Calculated properties

r2SCAN+rVV10 gives a surface Ti atom (bonded to 8 Si, and to Cl and P of the adsorbate; 0.1 Å above the adsorbate-free surface's top heavy atom) beside reacted PCl3 (split into P (on Si and Ti) and 3 × Cl (on Ti)) on bare C54-TiSi2(001) (coverage 0.64 per nm²) (remark: the thin slab distorts; the surface is metastable, as it has a lower form; other products may be lower) a shortest Ti–Si bond of 2.66 angstrom, a largest bond length d(Ti–Si) of 3.08 angstrom, a distance from surface Ti to the bonded Cl atom of the adsorbate of 2.33 angstrom and a distance from surface Ti to the bonded P atom of the adsorbate of 2.88 angstrom.